DFT results

At the DFT-r2SCAN level, CrCmS3 (Pnma) shows an electron mass (along b) of 0.38 m_e, an electron mass (along a) of 0.61 m_e and an electron mass (along c) of 0.93 m_e.

According to r²SCAN+U, ZnFeTi(PO4)3 (#161) has an electron mass (along c) of 38 m_e.

According to r²SCAN+rVV10, K2CaMgAs2 (#115) has an electron mass (in the ab plane) of 0.19 m_e and an electron mass (along c) of 0.26 m_e.

According to r²SCAN+rVV10, Tl3Pb2NbS6 (#12) has an electron mass (at 15° from [101]) of 1.3 m_e, an electron mass (along b) of 1.7 m_e and an electron mass (at 12° from [10−1]) of 1.8 m_e.

At the DFT-r2SCAN level, BiTeO4 (Cc) shows an electron mass (at 12° from a) of 0.48 m_e, an electron mass (at 12° from the normal to the ab plane) of 1.7 m_e and an electron mass (along b) of 2.0 m_e.

According to r²SCAN+rVV10, SnP2Se6 (#146) has an electron mass (in the ab plane) of 0.21 m_e and an electron mass (along c) of 0.64 m_e.

According to r²SCAN+U, Cs4CeF7 (#12) has an electron mass (along b) of 3.9 m_e, an electron mass (at 2° from the normal to the ab plane) of 45 m_e and an electron mass (at 2° from a) of 50 m_e.

At the r²SCAN+rVV10 level, Rb2AuTaS4 (Fddd) shows an electron mass (along b) of 1.1 m_e, an electron mass (along a) of 1.6 m_e and an electron mass (along c) of 2.2 m_e.

According to r²SCAN+rVV10, K2TlSbCl6 (#146) has an electron mass (in the ab plane) of 1.7 m_e and an electron mass (along c) of 1.2 m_e.

At the DFT-r2SCAN level, ordered Ba0.25Sr0.75Cu2B2O6 (#16) shows an electron mass (along b) of 1.4 m_e and an electron mass (along c) of 4.0 m_e.

At the r²SCAN+U level, RbPaVO4 (#74) shows an electron mass (along b) of 5.5 m_e and an electron mass (along a) of 18 m_e.

According to r²SCAN+rVV10, RbGd2CuSe4 (#63) has an electron mass (along a) of 0.34 m_e, an electron mass (along b) of 1.2 m_e and an electron mass (along c) of 3.0 m_e.